Computed values

DFT (r2SCAN) predicts that Rh at the [1-10] Σ11 (332) symmetric tilt grain boundary in bcc Mo (substituting for Mo 1.9 Å from the boundary plane, one solute atom per 0.93 nm²) (remark: this method missed its lab check) has an energy of the segregated solute minus that of the solute on a substitutional site in bulk Mo of -1.28 eV.